Compound; Space group; Case; Theory; Remark; Net moment [μB/atom]
VPd3; R-3m; -; PBEsol+SOC; -; 0.30
monoclinic CoGe2I6; C2/m; -; HSE; -; 0.33
tetragonal Fe6SnGe; P4/mmm; -; GGA-PBEsol; -; 1.58
monoclinic CrAsS4; C2/m; -; rVV10; -; 0.36
monoclinic MgMn3SeSTe2; Pm; -; HLE17; not the ground state; 1.88
MgScIrNi; F-43m; on the lattice of MgScIrRh; r²SCAN; -; 0.05
cubic Ni3Rh; Pm-3m; -; HSE; -; 1.04
tetragonal NbVF6; I4/mmm; -; PBEsol+SOC; -; 0.00